Calculated properties

an isolated pair of neutral Lu and Re atoms, lowest electronic state found, relative to the separate atoms
functional: scalar-relativistic Hartree-Fock
remark: not checked against measurements
interaction energy at a separation of 0.9 Å: 440.9 eV
interaction energy at a separation of 1 Å: 262.2 eV